Calculated properties

Calculations on K2NaCo(CN)6 in P21/c with r2SCAN shifted to the HSE06 gap yield a long-wavelength limit of the optical refractive index n∞ of 1.61, an ε_inf of 2.59, a refractive index at a wavelength of 589 nm of 1.63, a long-wavelength birefringence of 0.015, a birefringence at 589 nm of 0.016 and a Vd of 51.
With r2SCAN+U+rVV10 shifted to the HSE06 gap, we obtain for K3Tl3VBr8 in R-3m, #166 a long-wavelength limit of the optical refractive index n∞ of 1.81, an ε_inf of 3.29, a refractive index at a wavelength of 589 nm of 1.86, a long-wavelength birefringence of 0.048, a birefringence at 589 nm of 0.056 and a Vd of 25.
Calculations on NaUBr4 in C2/m, #12 with r2SCAN+rVV10 shifted to the HSE06 gap yield a long-wavelength limit of the optical refractive index n∞ of 1.85, an ε_inf of 3.43, a refractive index at a wavelength of 589 nm of 2.05, a long-wavelength birefringence of 0.106, a birefringence at 589 nm of 0.378 and a threshold energy for direct absorption of 1 per micrometer of 2.03 eV.
With r2SCAN+rVV10 shifted to the HSE06 gap, we obtain for C9H20Cl2N2O5Pt in P-1 a long-wavelength limit of the optical refractive index n∞ of 1.72, an ε_inf of 2.95, a refractive index at a wavelength of 589 nm of 1.75, a long-wavelength birefringence of 0.051, a birefringence at 589 nm of 0.057 and a Vd of 34.
With r2SCAN shifted to the HSE06 gap+SOC, we obtain for Cs2SrCaBi2 in P-4m2, #115 a long-wavelength limit of the optical refractive index n∞ of 2.63, an ε_inf of 6.92, a refractive index at a wavelength of 589 nm of 3.35, a long-wavelength birefringence of 0.002, a birefringence at 589 nm of 0.045 and a threshold energy for direct absorption of 1 per micrometer of 1.50 eV.
Calculations on CsPb2F5 in I4/mmm, #139 with r2SCAN shifted to the HSE06 gap+SOC yield a long-wavelength limit of the optical refractive index n∞ of 1.83, an ε_inf of 3.33, a refractive index at a wavelength of 589 nm of 1.87, a long-wavelength birefringence of 0.072, a birefringence at 589 nm of 0.085 and a Vd of 24.
Calculations on LuV2O6 in P-1, #2 with r2SCAN+U shifted to the HSE06 gap yield a long-wavelength limit of the optical refractive index n∞ of 2.29, an ε_inf of 5.24, a refractive index at a wavelength of 589 nm of 2.45, a long-wavelength birefringence of 0.210, a birefringence at 589 nm of 0.294 and a threshold energy for direct absorption of 1 per micrometer of 2.61 eV.
Calculations on AuInSnS3 in Cmcm, #63 with r2SCAN shifted to the HSE06 gap yield a long-wavelength limit of the optical refractive index n∞ of 3.16, an ε_inf of 9.98, a refractive index at a wavelength of 589 nm of 3.99, a long-wavelength birefringence of 0.183, a birefringence at 589 nm of 0.166 and a threshold energy for direct absorption of 1 per micrometer of 1.44 eV.
Calculations on CsK4CuAs2 in P63/mmc, #194 with r2SCAN+rVV10 shifted to the HSE06 gap yield a long-wavelength limit of the optical refractive index n∞ of 2.43, an ε_inf of 5.89, a refractive index at a wavelength of 589 nm of 3.15, a long-wavelength birefringence of 0.394, a birefringence at 589 nm of 0.943 and a threshold energy for direct absorption of 1 per micrometer of 1.76 eV.
Calculations on Bi2ScO4Cl in P4/mmm, #123 with r2SCAN shifted to the HSE06 gap yield a long-wavelength limit of the optical refractive index n∞ of 2.27, an ε_inf of 5.15, a refractive index at a wavelength of 589 nm of 2.36, a long-wavelength birefringence of 0.050, a birefringence at 589 nm of 0.038 and a Vd of 19.
Calculations on Na2NpCl6 in P42/mnm, #136 with r2SCAN+rVV10 shifted to the HSE06 gap yield a long-wavelength limit of the optical refractive index n∞ of 1.69, an ε_inf of 2.85, a refractive index at a wavelength of 589 nm of 1.72, a long-wavelength birefringence of 0.020, a birefringence at 589 nm of 0.021 and a Vd of 35.
With r2SCAN shifted to the HSE06 gap, we obtain for Na2CuPt2O6 in C2/m, #12 a long-wavelength limit of the optical refractive index n∞ of 2.13, an ε_inf of 4.52, a refractive index at a wavelength of 589 nm of 2.19, a long-wavelength birefringence of 0.308, a birefringence at 589 nm of 0.349 and a Vd of 25.